Calculated properties

crystal	symmetry	system	theory	remark	result
AuAl intermetallic	P4/nmm, No. 129	-	optB88-vdW	-	density of electronic states g(E) within roughly 0.4 eV on either side of the Fermi level 0.278 states/eV per atom
Ga2S2Se	Imm2, No. 44	-	r2SCAN	without LO-TO splitting	highest phonon wavenumber at q = 0 (without LO–TO splitting) 340 cm⁻¹
Sr2PdO3	Immm	-	r2SCAN	-	maximum phonon frequency at Γ (simulation cell) 731.5 cm⁻¹
barium cadmium telluride (BaCdTe2)	I-4m2, No. 119	-	r2SCAN	-	electron effective mass 0.42 mₑ
PbGeSi2O8	Immm, No. 71	-	PET-OMat-S (machine-learned potential)	-	volume per atom 10.0 Å^3/atom
Rh2PtIn	P4/mmm	-	HSE06	-	E_form -0.38 eV/atom
CuAl4 intermetallic	P-6m2, No. 187	-	HSE06	-	density of electronic states g(E) within roughly 0.2 eV on either side of the Fermi level 0.333 states/eV per atom
Al5AsSb4	R3m, No. 160	external pressure of 1.5 GPa	PET-MAD-S 1.6 (machine-learned potential)	-	average lattice thermal conductivity at 300 K 29.18 W m-1 K-1; phonon thermal conductivity κph in the plane normal to c at 300 K 31.67 W m-1 K-1; mean phonon thermal conductivity κph at 300 K, excluding phonon-isotope scattering 29.64 W m-1 K-1